Task: estimate the B2GP-PLYP-D3(BJ)//ωB97X-D3(BJ) result for gaseous CuBr (name: copper monobromide) (remark: not checked against measurements).
Answer: vertical electron affinity 1.31 eV, adiabatic electron affinity 1.35 eV and anion vertical detachment energy 1.49 eV

Q: What does B2GP-PLYP-D3(BJ)//ωB97X-D3(BJ) give for gaseous FeH2 (name: iron dihydride) (remark: not checked against measurements; spin-contaminated)?
A: The vertical electron affinity is 0.65 eV, the adiabatic electron affinity is 0.63 eV and the anion vertical detachment energy is 0.65 eV.

Task: estimate the PBE0-D3(BJ)//ωB97X-D3(BJ) result for gaseous Ni(N2) (name: (dinitrogen)nickel) (remark: not checked against measurements; the double hybrid and the other functionals disagree).
Answer: vertical electron affinity 0.67 eV and adiabatic electron affinity (the anion is in loosely held pieces) 0.75 eV

Q: What does PBE0-D3(BJ)//ωB97X-D3(BJ) give for gaseous Br2 (name: bromine) (remark: not checked against measurements)?
A: The vertical electron affinity is 1.44 eV, the adiabatic electron affinity is 2.67 eV and the anion vertical detachment energy is 3.80 eV.

Q: What does ωB97M-V//ωB97X-D3(BJ) give for gaseous Mo(CO)4(N2) (name: tetracarbonyl(dinitrogen)molybdenum) (remark: not checked against measurements)?
A: The vertical electron affinity is 1.39 eV, the adiabatic electron affinity is 1.56 eV and the anion vertical detachment energy is 1.78 eV.

Task: estimate the r²SCAN-D4//ωB97X-D3(BJ) result for gaseous Ni(CO)2(py) (name: dicarbonyl(pyridine)nickel) (remark: not checked against measurements).
Answer: vertical electron affinity 0.69 eV, adiabatic electron affinity 0.99 eV and anion vertical detachment energy 1.01 eV

Task: estimate the PBE0-D3(BJ)//ωB97X-D3(BJ) result for gaseous PtBr(CO) (name: bromo(carbonyl)platinum) (remark: not checked against measurements; includes a large, rough spin-orbit shift).
Answer: vertical electron affinity 3.30 eV and adiabatic electron affinity 3.50 eV

Task: estimate the r²SCAN-D4//ωB97X-D3(BJ) result for gaseous AsO2I (name: iododioxoarsenic) (remark: not checked against measurements; probably a little low, as the bonds to iodine come out too short).
Answer: vertical electron affinity 1.70 eV and anion vertical detachment energy 3.80 eV

Task: estimate the B2GP-PLYP-D3(BJ)//ωB97X-D3(BJ) result for gaseous MoCp2 (name: bis(cyclopentadienyl)molybdenum) (remark: not checked against measurements).
Answer: vertical electron affinity 0.42 eV, adiabatic electron affinity 0.76 eV and anion vertical detachment energy 0.83 eV

Q: What does B2GP-PLYP-D3(BJ)//ωB97X-D3(BJ) give for gaseous FeI2 (name: iron diiodide) (remark: not checked against measurements; probably a little low, as the bonds to iodine come out too short)?
A: The vertical electron affinity is 2.44 eV and the anion vertical detachment energy is 2.45 eV.

Q: What does r²SCAN-D4//ωB97X-D3(BJ) give for gaseous FeCp (name: (cyclopentadienyl)iron) (remark: not checked against measurements; a ground state's spin is unsure)?
A: The vertical electron affinity is 0.78 eV and the adiabatic electron affinity is 0.82 eV.

Q: What does B2GP-PLYP-D3(BJ)//ωB97X-D3(BJ) give for gaseous Nb(NtBu)(OH) (name: (tert-butylimido)(hydroxo)niobium) (remark: not checked against measurements; a ground state's spin is unsure; spin-contaminated)?
A: The vertical electron affinity is 0.59 eV.

Task: estimate the B2GP-PLYP-D3(BJ)//ωB97X-D3(BJ) result for gaseous CoF(CO)3 (name: tricarbonylfluorocobalt) (remark: not checked against measurements; the double hybrid and the other functionals disagree; a ground state's spin is unsure; spin-contaminated).
Answer: vertical electron affinity -0.04 eV

Task: estimate the PBE0-D3(BJ)//ωB97X-D3(BJ) result for gaseous Pd(hfac)2 (name: bis(hexafluoroacetylacetonato)palladium) (remark: not checked against measurements; an electronic state is unsure).
Answer: vertical electron affinity 1.93 eV

Task: estimate the B2GP-PLYP-D3(BJ)//ωB97X-D3(BJ) result for gaseous CoO(OH) (name: hydroxooxocobalt) (remark: not checked against measurements).
Answer: vertical electron affinity 2.10 eV, adiabatic electron affinity 2.14 eV and anion vertical detachment energy 2.94 eV

Task: estimate the ωB97M-V//ωB97X-D3(BJ) result for gaseous TaI5 (name: tantalum pentaiodide) (remark: not checked against measurements; probably a little low, as the bonds to iodine come out too short).
Answer: vertical electron affinity 3.08 eV

Task: estimate the PBE0-D3(BJ)//ωB97X-D3(BJ) result for gaseous TiI (name: titanium monoiodide) (remark: not checked against measurements; probably a little low, as the bonds to iodine come out too short).
Answer: vertical electron affinity 1.02 eV and anion vertical detachment energy 1.16 eV

Task: estimate the ωB97M-V//ωB97X-D3(BJ) result for gaseous GeF2I2 (name: difluorodiiodogermane) (remark: not checked against measurements; probably a little low, as the bonds to iodine come out too short).
Answer: vertical electron affinity 1.08 eV and anion vertical detachment energy 3.43 eV

Q: What does ωB97M-V//ωB97X-D3(BJ) give for gaseous Fe(acac) (name: (acetylacetonato)iron) (remark: not checked against measurements; a ground state's spin is unsure; not a one-electron transition, so may not be a spectrum's first strong band)?
A: The vertical electron affinity is 0.49 eV.

Task: estimate the ωB97M-V//ωB97X-D3(BJ) result for gaseous SiCl2 (name: silicon dichloride) (remark: not checked against measurements).
Answer: vertical electron affinity 0.79 eV and anion vertical detachment energy 1.29 eV

Task: estimate the B2GP-PLYP-D3(BJ)//ωB97X-D3(BJ) result for gaseous CoF(NH2) (name: amidofluorocobalt) (remark: not checked against measurements; spin-contaminated).
Answer: vertical electron affinity 1.08 eV, adiabatic electron affinity 1.19 eV and anion vertical detachment energy 1.32 eV

Q: What does B2GP-PLYP-D3(BJ)//ωB97X-D3(BJ) give for gaseous Fe(CO)3(NCMe) (name: (acetonitrile)tricarbonyliron) (remark: not checked against measurements; spin-contaminated; an electronic state is unsure)?
A: The vertical electron affinity is -0.05 eV.

Q: What does B2GP-PLYP-D3(BJ)//ωB97X-D3(BJ) give for gaseous WCl5(SH) (name: pentachloro(sulfanyl)tungsten) (remark: not checked against measurements; an electronic state is unsure)?
A: The vertical electron affinity is 3.47 eV.

Task: estimate the ωB97M-V//ωB97X-D3(BJ) result for gaseous TaCl3I (name: trichloroiodotantalum) (remark: not checked against measurements; probably a little low, as the bonds to iodine come out too short).
Answer: vertical electron affinity 1.82 eV and anion vertical detachment energy 2.42 eV